Calculated properties

Within r²SCAN, P at the symmetric (20-21)[1-210] tilt GB in Ru (hcp) (substituted for Ru, areal solute concentration 4.18 atoms/nm²) is found to have a min. P-Ru interatomic distance, d_min of 2.29 Å, a shortest P-P contact of 2.70 Å, a Bader charge of the P solute of -0.19 e and a dilation normal to the GB plane relative to the clean GB of -0.13 Å.